At the r2SCAN+D3(BJ) level, demicheleite-(I) (bismuth thioiodide) (Pnma, #62) shows a reciprocal of the direction-averaged inverse hole effective mass of 1.008 m_e. According to PBEsol, B3 zinc monoxide (sheared by +3.6% between the [001] and [110] axes) has a reciprocal of the direction-averaged inverse hole effective mass of 0.367 m_e, an energy difference ΔE with respect to the unstrained lattice of 3.066 meV atom⁻¹ and a shear stress σ_s of 2.300 GPa. Experimentally, unstrained ZnO (wurtzite, P63mc) has a hole mass of 0.59 m_e.